First-principles data

compound & space group & system & functional & result \\
\hline
(001)-oriented WNi2 surface & Immm & nonmagnetic calculation & r2SCAN & surface energy per unit area 2.95 J m-2 \\
Mg3HfIr4 & P4/mmm & - & r2SCAN & ρ 13.85 g/cm3; ΔE vs. competing phases 8 meV per atom; cohesive energy per atom 5.66 eV atom⁻¹; total density of states (TDOS) at E_F 0.32 per eV per atom \\
BiGaO3 & Pcca & - & MPB, on r2SCAN with the gap of HSE06 & shortest wavelength with anomalous dispersion in a waveguide 675 nm \\
CsCl-type ruthenium monoaluminide & - & - & phonons alone in r2SCAN, at 300 K & electron mean free path λ at 300 K (r2SCAN, with any SOC correction) 8.8 nm; r2SCAN electron-phonon resistivity at 300 K, SOC-corrected where applicable 6.77 μΩ·cm \\